Simulation summary

Ge3C (space group P-4m2) by r²SCAN => DOS within ~0.4 eV of EF 0.095 states/eV per atom
AlGa4P5 (space group I-4) by GGA-PBE (remark: doubtful) => electron band mass 0.34 m_0
Ga7FeSe8 (space group P3m1), close pair by optB88-vdW (remark: doubtful: the moment doesn't fit the electron count, so bands are partly filled on this k-mesh) => total spin moment ms of the cell 6.123 μB, largest local spin magnetic moment μ_spin 2.672 μB
B2 AlSc (space group Pm-3m), (110)-oriented surface, 11.8 Å slab by r²SCAN => DOS within ~0.2 eV of EF 0.523 states/eV per atom
Z-phase CrNbN, neutral Cr monovacancy, 24-atom supercell, referenced to the pure elements by GGA-PBE => defect formation energy 2.7 eV
B2 potassium iodide, (110)-oriented surface, 12.3 Å slab by PBE+SOC (remark: doubtful: it includes the strain energy of another functional's geometry) => surface energy γ 0.2 J m⁻²; vs measured: KI (Fm-3m): surface energy 0.139 J/m² ((001) face, extrapolated to 0 K, cleavage or contact angle)
In3AsSb2 (space group P3m1), (11-20) surface, 9.0 Å film by PET-MAD-S 1.6 (machine-learned potential) => surface energy γ 0.5 J m⁻²
NiPdCoFe3 (space group Cm), (010)-oriented surface, 3.6 Å slab by r²SCAN => E_vac − EF 4.6 eV